According to rVV10, C6H4S4 (P21/c) (at 6 GPa) has a calculated band gap of 0.8 eV.
At the PBEsol+DMFT level, Mn2W5 (C2/m) (on the lattice of V2W5) shows a largest lasting moment of a d shell in the paramagnet of 1.246 μB, a largest instantaneous moment of a d shell of 2.300 μB and a mass enhancement of the quasiparticles of 2.021.
According to HSE06, kesterite Cu2ZnSnSe4 (I-4) (+2.25% biaxial strain in the (110) plane) has a calculated band gap of 0.6 eV. In experiments on unstrained Cu2ZnSnSe4 (I-4), the band gap is 1.05 eV (single crystal, electrolyte electroreflectance).
According to PBEsol, CaCoRh4P2 (Immm) (remark: without LO-TO splitting) has a top optical phonon of 426 cm⁻¹.
At the r2SCAN+rVV10 level, wurtzite BeO (P63mc) (-2.4% uniaxial strain along [1-100]) shows a hole mass (harmonic mean over directions) of 1.105 m_e, an energy relative to the unstrained cell of 5.457 meV/atom and a uniaxial stress, positive in tension of -10.20 GPa.
According to TASK, Mg6SeS2Te3 (P31m) (-0.5% biaxial strain in the (0001) plane) has a mean electron mass of 0.30 electron masses.
According to r2SCAN, BaSrHgGe (P42/mmc) has a density of states within about 0.4 eV of the Fermi level of 0.454 states/eV per atom and an energy relative to the F-43m order of 72.61 meV/atom.
According to r2SCAN, Zr3TiC2Ga2 (P3m1) has a density of 6.217 g/cm³, a mean distance to the nearest neighbour of 2.413 Å, a lattice constant a of 3.272 Å, a lattice constant c of 13.97 Å and a mean distance from the Ga site to its 12 nearest neighbours of 3.109 Å.
According to r2SCAN+D3(BJ), In3AlP3As (Cm) (+2.4% biaxial strain in the (010) plane, other dimensions held) has a hole mass (harmonic mean over directions) of 0.184 m_e.
According to r2SCAN, Sc4AgGa2In (R-3m) has a density of states within about 0.2 eV of the Fermi level of 0.709 states/eV per atom.
According to PBEsol, HfAu5Zn4 (P4/mmm) (+2% biaxial strain in the (001) plane, other dimensions held) (remark: doubtful) has an energy relative to the unstrained cell of 10.83 meV/atom.
At the r2SCAN level, FePdS2 (P-6m2) (at 4 GPa) (remark: doubtful) shows a volume of 15 Å³ per atom.
According to PBEsol, TiW2Mo4Al (R3m) (+1% uniaxial strain along [0001]) has a volume of 15 Å³ per atom.
According to LDA, Mo2Ta2S5Te3 (P3m1) (remark: doubtful) has a net moment of 0.0 μB per atom.
At the r2SCAN+rVV10 level, PtSnSe3 (P1) (Cm order) shows a density of states within about 0.4 eV of the Fermi level of 0.304 states/eV per atom.
At the r2SCAN level, hexagonal CdS (+1% uniaxial strain along [1-100]) shows a hole mass (harmonic mean over directions) of 0.438 m_e, an energy relative to the unstrained cell of 0.328 meV/atom and a uniaxial stress, positive in tension of 0.489 GPa. When unstrained CdS (wurtzite, P63mc) is measured, the hole mass is 0.8 m_e.
At the PBEsol level, RuIr2Ge (Fm-3m) shows a volume of 14 Å³ per atom.
At the vdW-DF-C09 level, Pt10CdIn (Cmmm) (+1.6% biaxial strain in the (001) plane) shows a density of states within about 0.4 eV of the Fermi level of 0.875 states/eV per atom.
According to r2SCAN, Mn2IrCo2PdGa2 (P-4m2) (+1.2% biaxial strain in the (001) plane) has a lattice constant a of 4.261 Å, a lattice constant c of 5.824 Å, a density of 10.46 g/cm³, a mean distance to the nearest neighbour of 2.576 Å, a shortest distance from Pd to its first shell of neighbours of 2.586 Å and a longest distance from Pd to its first shell of neighbours of 2.590 Å.
According to WC, rock-salt ZnO (Fm-3m) (-1.5% uniaxial strain along [001]) has a calculated smallest direct gap of 2.236 eV. Experimentally, unstrained ZnO (P63mc) has a band gap of 3.4 eV (298 K).
According to mTASK, LuRh2Ni (P4/mmm) has a density of states within about 0.2 eV of the Fermi level of 1.026 states/eV per atom and a mean Fermi velocity of 3.556 10⁵ m/s.
At the PBEsol level, KFeSe2 (C2/c) (-0.75% biaxial strain in the (001) plane) (remark: doubtful: the gap is so narrow that the bands may be inverted) shows a hole mass (harmonic mean over directions) of 0.936 m_e.
At the r2SCAN level, BiSb5Te9 (P3m1) (on the lattice of InSb5Te9) shows a calculated smallest direct gap of 0.282 eV.
At the LDA level, Ru2Al3 (I4/mmm) (-1.5% uniaxial strain along [100]) (remark: doubtful: the average over energy may be far from the value at the Fermi level itself, and can even change the other way) shows a density of states within about 0.2 eV of the Fermi level of 0.276 states/eV per atom.
According to r2SCAN+D3(BJ), C4H10Se (P1) (+1.5% biaxial strain in the (010) plane) (remark: doubtful) has a mean electron mass of 1.07 electron masses.
At the PET-OMat-S (machine-learned potential) level, Sc4PtAuAg6 (I4mm) (remark: without LO-TO splitting) shows a top optical phonon of 228 cm⁻¹.
At the r2SCAN+D3(BJ) level, AlGa3Te3Se (Cm) shows a hole mass (harmonic mean over directions) of 0.297 m_e.
At the LDA level, MgInAlTe4 (I-4) shows an elastic Debye temperature of 190.7 K.
At the BEEF-vdW level, Ta2WMoCo8 (P3m1) shows a density of states within about 0.4 eV of the Fermi level of 1.448 states/eV per atom, a spin polarisation near the Fermi level of -17.97 % and a largest spin moment on one atom of 1.279 μB.
At the HSE12s level, A15 Mo3Pt (Pm-3n) (at 5 GPa) (remark: doubtful: the cells may be in different spin or electronic states, so their differences needn't come from the stated change) shows a density of states within about 0.2 eV of the Fermi level of 0.667 states/eV per atom.
According to HSE06, MgIrRuMnC (Pmmm) (remark: not the ground state) has a bulk modulus of 191 GPa.
According to r2SCAN+D3(BJ), SbSeI (P63mc) has a bulk modulus of 23 GPa.